Within r²SCAN ΔSCF on r²SCAN+rVV10 geometries, a surface Hf atom (bonded to 6 O, and to N of the adsorbate; 1.1 Å below the adsorbate-free surface's top heavy atom) beside intact adsorbed aniline on monoclinic HfO₂(001) hydroxylated to 7.6 bridged OH groups/nm² (coverage = 0.95/nm2) (remark: its lab check passed, but had no case like this; its calibration, in a metal, may not carry over; less sure for a transition metal in a compound) is found to have a Hf 4f7/2 core-level binding energy (CLBE, from the surface's pre-adsorption vacuum level, aligned to one measured peak) of 21.27 eV.